Compound; Symmetry; System; Functional; Remark; Static dielectric constant; experiment
Fr2TlGaCl6; Fm-3m, no. 225; at the lattice parameters of Fr2TlInCl6; r2SCAN; -; 17; -
CdZn4Te5; R3m; -; PBEsol; doubtful; 12; -
MgSiS3; R-3, no. 148; -; r2SCAN; -; 14; -
rubidium hydrosulfide; P2_1/m, no. 11; under biaxial strain of +0.75% in the (010) plane; r²SCAN+D3(BJ)-ATM; -; 6; -
Rb4TeHI; I4mm, no. 107; -; PBEsol; -; 9; -
Li2CdPbBr6; R3, no. 146; -; PBEsol; -; 13; -
scandium aluminate; P2_1/m, no. 11; under biaxial strain of -1.5% in the (100) plane; PBEsol; -; 10; -
lanthanum phosphate; I4_1/a, no. 88; -; r2SCAN; -; 16; LaPO4 (P21/c): static permittivity = 11.1 (ceramic, microwave frequency)
Mg5S4Te; I-4m2, no. 119; under biaxial strain of +2% in the (001) plane; r²SCAN+D3(BJ)-ATM; -; 7; -
LiRbHgTe; F-43m; -; PBEsol; -; 41; -
indium arsenate; I4_1/a, no. 88; -; PBEsol; -; 17; -
RbAuO2; Cmcm, no. 63; -; r²SCAN+D3(BJ)-ATM; -; 6; -
Ra3BaO4; Cmmm, no. 65; -; r²SCAN+D4; -; 104; -
CsTiO6I; P312, no. 149; under biaxial strain of -1% in the (0001) plane; PBEsol; -; 10; -
LiNb3O8; Cm; -; r2SCAN; -; 29; LiNb3O8 (P21/c): static permittivity = 34
BaRaPd2O6; P3m1, no. 156; -; PBEsol; -; 15; -